DFT results

When SiH3Cl adsorbed on Co/Si-terminated CoSi(100) precovered with 3.2 Me-amd per nm² (1.56 nm² cell, Me-amd: N,N'-dimethylacetamidinate) is calculated with rev-vdW-DF2 (remark: the surface itself rearranges; the layer rearranges into a higher form than its reference, and a lower one may exist; it may split as it lands; the layer has a lower arrangement that the search missed), the d_min(Si–Co), adsorbate Si to surface Co is 2.26 angstrom, the shortest bond from adsorbate Si to surface Si is 2.85 angstrom, the d_min(H–Co), adsorbate H to surface Co is 1.52 angstrom, the maximum Si-H bond length within the adsorbate is 1.78 angstrom and the Si-Cl bond length of the adsorbed species is 2.18 angstrom.